Compound; System; Theory; Remark; Areal density of contacts from the film's O to the electrode's W [per nm²]; Shortest length of contacts from the film's O to the electrode's W [Å]; Mean length of contacts from the film's O to the electrode's W [Å]; Areal density of contacts from the film's Zr to the electrode's W [per nm²]; Shortest length of contacts from the film's Zr to the electrode's W [Å]; Mean length of contacts from the film's Zr to the electrode's W [Å]
a shorted capacitor of polar (Pca21) Hf0.5Zr0.5O2 (001) between W(110) electrodes; 8 cation planes thick, ordered alloy, bcc W strained to fit the film, abrupt single-domain model, polarization counted from cubic fluorite, at the interface that the polarization points away from; r²SCAN+rVV10; not checked against measurements; 18.9; 2.06; 2.17; 13.9; 2.94; 3.42